Calculated properties

Sc2SeS (R-3m) by DFT (r2SCAN) → spin polarization of the current (negative for minority spin) 0.00 %, minimum plasma frequency over all directions 2.53 eV, maximum directional plasma frequency ωp,max 4.38 eV, resistivity × mean free path (ρλ) 17.3 10⁻¹⁶ Ω m², resistivity–mean free path product along the most favorable axis 13.9 10⁻¹⁶ Ω m², resistivity × electron MFP, worst axis 34.5 10⁻¹⁶ Ω m²
GaTa4Se8 (F-43m) by DFT (r2SCAN) → spin polarization of the current (negative for minority spin) 0.00 %, minimum plasma frequency over all directions 1.28 eV, maximum directional plasma frequency ωp,max 1.28 eV, resistivity × mean free path (ρλ) 48.2 10⁻¹⁶ Ω m², resistivity–mean free path product along the most favorable axis 48.2 10⁻¹⁶ Ω m², resistivity × electron MFP, worst axis 48.2 10⁻¹⁶ Ω m²
Sc5As4Te (Immm) by r²SCAN+rVV10 → spin polarization of the current (negative for minority spin) 0.00 %, rms group velocity of electrons at the Fermi energy 6.12 10⁵ m/s, minimum plasma frequency over all directions 2.48 eV, resistivity × mean free path (ρλ) 32.3 10⁻¹⁶ Ω m², resistivity–mean free path product along the most favorable axis 26.3 10⁻¹⁶ Ω m², resistivity × electron MFP, worst axis 47.6 10⁻¹⁶ Ω m²
LiZrGe (P4/nmm) by r²SCAN+D4 → spin polarization of the current (negative for minority spin) 0.00 %, rms group velocity of electrons at the Fermi energy 4.69 10⁵ m/s, ωp (E ∥ a) 4.24 eV, Drude plasma frequency for E ∥ b 4.24 eV, plasma frequency along the c axis 3.28 eV, minimum plasma frequency over all directions 3.28 eV
AlB (R-3m, rhombohedral) by DFT (r2SCAN) → spin polarization of the current (negative for minority spin) 0.00 %, minimum plasma frequency over all directions 9.59 eV, maximum directional plasma frequency ωp,max 9.90 eV, resistivity × mean free path (ρλ) 7.7 10⁻¹⁶ Ω m², resistivity–mean free path product along the most favorable axis 7.6 10⁻¹⁶ Ω m², resistivity × electron MFP, worst axis 8.0 10⁻¹⁶ Ω m²
InHf3N2 (P63/mmc, hexagonal) by DFT (r2SCAN) → spin polarization of the current (negative for minority spin) 0.00 %, minimum plasma frequency over all directions 2.78 eV, maximum directional plasma frequency ωp,max 3.05 eV, resistivity × mean free path (ρλ) 21.8 10⁻¹⁶ Ω m², resistivity–mean free path product along the most favorable axis 20.5 10⁻¹⁶ Ω m², resistivity × electron MFP, worst axis 25.0 10⁻¹⁶ Ω m²
Ni2BeSi (Fm-3m) by DFT (r2SCAN) → spin polarization of the current (negative for minority spin) 0.00 %, minimum plasma frequency over all directions 7.58 eV, maximum directional plasma frequency ωp,max 7.58 eV, resistivity × mean free path (ρλ) 6.5 10⁻¹⁶ Ω m², resistivity–mean free path product along the most favorable axis 6.5 10⁻¹⁶ Ω m², resistivity × electron MFP, worst axis 6.5 10⁻¹⁶ Ω m²
InSb2Te4 (R-3m, rhombohedral) by DFT (r2SCAN) → spin polarization of the current (negative for minority spin) 0.00 %, minimum plasma frequency over all directions 3.39 eV, maximum directional plasma frequency ωp,max 3.91 eV, resistivity × mean free path (ρλ) 22.0 10⁻¹⁶ Ω m², resistivity–mean free path product along the most favorable axis 19.0 10⁻¹⁶ Ω m², resistivity × electron MFP, worst axis 23.9 10⁻¹⁶ Ω m²